Calculated properties

LaSrTlCl6 [P-31c] | r2SCAN+rVV10 | electrons per atom (filled shells, Cl 3p): 5.6 | band centre from the valence band top (filled shells, Cl 3p): -1.76 eV
In3Rh4Y2 [Cmce] | DFT-r2SCAN | electrons per atom (filled shells, In 5p): 2.1 | band centre from the Fermi level (filled shells, In 5p): -3.02 eV
Y2MnCo3 [P63/mmc] | DFT-r2SCAN | electrons per atom (filled shells, Y 4d): 2.4 | band centre from the Fermi level (filled shells, Y 4d): -2.20 eV | electrons per atom (filled shells, Mn 3d): 5.7 | band centre from the Fermi level (filled shells, Mn 3d): -2.57 eV | electrons per atom (filled shells, Co 3d): 7.8 | band centre from the Fermi level (filled shells, Co 3d): -2.47 eV
Ag2WO2F4 [Pbcn] | DFT-r2SCAN | electrons per atom (filled shells, F 2p): 5.6 | band centre from the valence band top (filled shells, F 2p): -4.54 eV
IrLa4Si [P21/m] | DFT-r2SCAN | electrons per atom (filled shells, Si 3p): 3.0 | band centre from the Fermi level (filled shells, Si 3p): -1.72 eV
Pd5Au5In2 [C2/m] | DFT-r2SCAN | electrons per atom (filled shells, In 5p): 2.1 | band centre from the Fermi level (filled shells, In 5p): -4.14 eV
Au2Pd6Ni [C2/m] | DFT-r2SCAN | electrons per atom (filled shells, Ni 3d): 8.5 | band centre from the Fermi level (filled shells, Ni 3d): -2.55 eV | electrons per atom (filled shells, Pd 4d): 9.3 | band centre from the Fermi level (filled shells, Pd 4d): -2.46 eV | electrons per atom (filled shells, Au 5d): 9.7 | band centre from the Fermi level (filled shells, Au 5d): -4.07 eV
La2PtAu [P21/m] | DFT-r2SCAN | electrons per atom (filled shells, La 5d): 2.1 | band centre from the Fermi level (filled shells, La 5d): -2.42 eV | electrons per atom (filled shells, La 4f): 0.2 | band centre from the Fermi level (filled shells, La 4f): -2.39 eV | electrons per atom (filled shells, Pt 5d): 8.9 | band centre from the Fermi level (filled shells, Pt 5d): -3.30 eV
Ga3InPt4La2 [P-4m2] | DFT-r2SCAN | electrons per atom (filled shells, In 5s): 1.1 | band centre from the Fermi level (filled shells, In 5s): -5.99 eV | electrons per atom (filled shells, In 5p): 2.0 | band centre from the Fermi level (filled shells, In 5p): -3.35 eV | electrons per atom (filled shells, Ga 4s): 1.2 | band centre from the Fermi level (filled shells, Ga 4s): -6.82 eV
Sn2ScY3 [Ibam] | DFT-r2SCAN | electrons per atom (filled shells, Y 4d): 2.0 | band centre from the Fermi level (filled shells, Y 4d): -1.50 eV | electrons per atom (filled shells, Sc 3d): 1.8 | band centre from the Fermi level (filled shells, Sc 3d): -1.07 eV | electrons per atom (filled shells, Sn 5s): 1.4 | band centre from the Fermi level (filled shells, Sn 5s): -7.43 eV
WCr3Li2O8 [Cc] | r2SCAN+U | electrons per atom (filled shells, Cr 3d): 4.1 | band centre from the valence band top (filled shells, Cr 3d): -2.93 eV | electrons per atom (filled shells, W 5d): 3.2 | band centre from the valence band top (filled shells, W 5d): -5.24 eV | electrons per atom (filled shells, O 2p): 5.0 | band centre from the valence band top (filled shells, O 2p): -4.43 eV
Ba3Pt3Zn [Cmcm] | DFT-r2SCAN | electrons per atom (filled shells, Ba 5p): 6.0 | band centre from the Fermi level (filled shells, Ba 5p): -13.96 eV | electrons per atom (filled shells, Pt 5d): 9.4 | band centre from the Fermi level (filled shells, Pt 5d): -2.94 eV | electrons per atom (filled shells, Zn 3d): 10 | band centre from the Fermi level (filled shells, Zn 3d): -7.44 eV
Sr2BiFeO6 [I4/m] | r2SCAN+U | electrons per atom (filled shells, Bi 6s): 1.0 | band centre from the valence band top (filled shells, Bi 6s): -9.53 eV | electrons per atom (filled shells, Bi 6p): 1.1 | band centre from the valence band top (filled shells, Bi 6p): -4.66 eV | electrons per atom (filled shells, Fe 3d): 5.6 | band centre from the valence band top (filled shells, Fe 3d): -5.95 eV
Pd3Cu7 [C2/m] | DFT-r2SCAN | electrons per atom (filled shells, Pd 4d): 9.5 | band centre from the Fermi level (filled shells, Pd 4d): -2.91 eV | electrons per atom (filled shells, Cu 3d): 9.8 | band centre from the Fermi level (filled shells, Cu 3d): -2.47 eV
Ga2AgY3 [P4/mmm] | DFT-r2SCAN | electrons per atom (filled shells, Y 4d): 2.1 | band centre from the Fermi level (filled shells, Y 4d): -2.09 eV | electrons per atom (filled shells, Ag 4d): 9.7 | band centre from the Fermi level (filled shells, Ag 4d): -5.19 eV | electrons per atom (filled shells, Ga 4s): 1.2 | band centre from the Fermi level (filled shells, Ga 4s): -6.39 eV
RhFeAc2O6 [P21/c] | r2SCAN+U | electrons per atom (filled shells, Fe 3d): 5.7 | band centre from the valence band top (filled shells, Fe 3d): -6.50 eV | electrons per atom (filled shells, Rh 4d): 7.2 | band centre from the valence band top (filled shells, Rh 4d): -2.38 eV | electrons per atom (filled shells, Ac 6d): 1.1 | band centre from the valence band top (filled shells, Ac 6d): -3.93 eV